{"compound": "diamond (carbon)", "system": "substitutional Al neighboring substitutional Mg (AlC–MgC), charge 0, spin 1/2, about Cs symmetry, nucleus: C with 4 C at 1.53 to 1.55 Å, 2.43 Å from the atom with the most spin, mean of 4 alike", "method": "DD-PBE0 on HSE06 geometries", "carbon-13 contact hyperfine coupling [MHz]": 10.1, "b(¹³C) (where A∥ = a + 2b) [MHz]": 3.02, "spin-up minus spin-down electron count in the atom's Voronoi cell [electrons]": 0.020}